According to r2SCAN, the 15 O atoms (those within 4 Å of the defect) at an O vacancy holding one H (charge -1; as H on metal; the missing O was bonded to 3 Ga; nearest metals Ga at 1.8 Å, Ga at 2.0 Å, Ga at 2.3 Å, In at 2.8 Å and Ga at 2.9 Å) in amorphous In-Ga-Zn oxide (In:Ga:Zn = 1:4:1) (remark: not checked against measurements; a learned potential made the glass; metals trap two of the electrons, and in HSE06 such forms are almost never as stable as charge +1; includes a lasting rearrangement of the glass; without the cell's charged background, about 0.2 eV higher per unit of positive charge) has a mean initial-state O 1s binding-energy shift (relative to the same atoms without the defect) of 0.04 eV.